Computed values

LAK on r2SCAN geometries predicts that an O atom (bonded to 2 In and 2 Zn; 3.89 Å from the defect) at interstitial H (charge +1; as a hydroxyl; nearest metals Ga at 2.3 Å, In at 2.5 Å, In at 2.8 Å, In at 3.1 Å and Zn at 3.2 Å) in InGaZnO4 (amorphous, quench rate = 3 K/ps) (remark: such values missed their lab check; a learned potential made the glass; the sign means little, as η is near 1) has a ¹⁷O NMR quadrupolar coupling parameter C_Q of -1.69 MHz. HSE06 on r2SCAN geometries gives an O atom (bonded to 1 Ga and 3 Zn; 2.87 Å from the defect) at an O vacancy holding one H (charge -1; as H on metal; the missing O was bonded to 2 Ga and 1 Zn; nearest metals Ga at 1.9 Å, Zn at 1.9 Å, Ga at 2.4 Å, Zn at 3.2 Å and Ga at 3.3 Å) in amorphous GaZnO_x (Ga/Zn = 1/1) (remark: such values missed their lab check; a learned potential made the glass; metals trap two of the electrons, and in HSE06 such forms are almost never as stable as charge +1) a ¹⁷O NMR quadrupolar coupling parameter C_Q of 3.33 MHz. r²SCAN predicts that an O atom (bonded to 2 In and 3 Zn at 1.96 to 2.45 Å) in amorphous InZnO_x (In/Zn = 1/1) (undefected host, quenched structure no. 1) (remark: such values missed their lab check; a learned potential made the glass) has a ¹⁷O NMR quadrupolar coupling parameter C_Q of 1.30 MHz and an electric-field-gradient (EFG) asymmetry η of 0.42. LAK on r2SCAN geometries predicts that an O atom (bonded to 3 In; 2.93 Å from the defect) at interstitial H (charge +1; as a hydroxyl; nearest metals Zn at 2.5 Å, In at 2.6 Å, Ga at 2.6 Å, In at 2.7 Å and In at 3.0 Å) in In-Ga-Zn oxide (amorphous, 4:1:1 metal atomic ratio) (remark: such values missed their lab check; a learned potential made the glass) has a ¹⁷O NMR quadrupolar coupling parameter C_Q of 4.40 MHz.